| Formula | Symmetry | Case | Theory | Remark | Electron band mass [m₀] |
|---|---|---|---|---|---|
| O2SnSr | Pmmn, no. 59 | - | MS0 | doubtful | 0.68 |
| Br6Ca2Mn | C2/m, no. 12 | freestanding sheet, 2-layer stack | HSE | - | 0.94 |